Calculated properties

Formula	System	Method	Remark	Electromechanical coupling factor kt² [%]
wurtzite ZnO with tin substituted on 4.17% of cation sites and a compensating cation-vacancy concentration of 4.17% of cation sites	stress-free, one quasi-random Zn44Sn2O48 cell	r²SCAN	not checked against measurements	15.6
wurtzite GaN with 33.3% In on the cation sublattice	(0001) film at -3% biaxial strain, one quasi-random Ga32In16N48 cell	r²SCAN+rVV10	not checked against measurements	0.9
wurtzite Al0.83Sc0.17N with Lu on 16.7% of the cation sites	stress-free, one quasi-random Al32Sc8Lu8N48 cell	DFT-LDA	the same calculation in r2SCAN+rVV10 missed its lab check	21.0
Mg and Hf co-doped wurtzite AlN (16.7% and 16.7% of cation sites, respectively)	(0001) film at +1% biaxial strain, one quasi-random Al32Mg8Hf8N48 cell	r²SCAN+rVV10	this method missed its lab check	24.4
wurtzite GaN with Hf on 18.8% of the cation sites and compensating vacancies on 6.25% of the cation sites	stress-free, one quasi-random Ga36Hf9N48 cell	HSE	not checked against measurements; functionals disagree widely	3.3
wurtzite AlN with Sr on 25% of the cation sites and Hf on 25% of the cation sites	stress-free, one quasi-random Al24Sr12Hf12N48 cell	r²SCAN+rVV10	this method missed its lab check	12.5
In and Gd co-doped wurtzite AlN (12.5% and 12.5% of cation sites, respectively)	stress-free, one quasi-random Al36In6Gd6N48 cell	DFT-LDA	the same calculation in r2SCAN+rVV10 missed its lab check	8.6
wurtzite Al0.83Sc0.17N with La on 12.5% of the cation sites	stress-free, one quasi-random Al34Sc8La6N48 cell	r²SCAN+rVV10	this method missed its lab check	12.3
Mg and Ti co-doped wurtzite AlN (25% and 25% of cation sites, respectively)	stress-free, one quasi-random Al24Mg12Ti12N48 cell	GGA-PBEsol	the same calculation in r2SCAN+rVV10 missed its lab check	17.7
Ca and Sn co-doped wurtzite AlN (16.7% and 16.7% of cation sites, respectively)	stress-free, one quasi-random Al32Ca8Sn8N48 cell	DFT-LDA	the same calculation in r2SCAN+rVV10 missed its lab check	7.9
wurtzite Al0.75Sc0.25N with C on 2.08% of the anion sites and O on 2.08% of the anion sites	stress-free, one quasi-random Al36Sc12CN46O cell	r²SCAN	the same calculation in r2SCAN+rVV10 missed its lab check	16.0
wurtzite AlN with Ca on 18.8% of the cation sites and compensating vacancies on 6.25% of the N sites	stress-free, one quasi-random Al39Ca9N45 cell	r²SCAN+rVV10	this method missed its lab check	5.5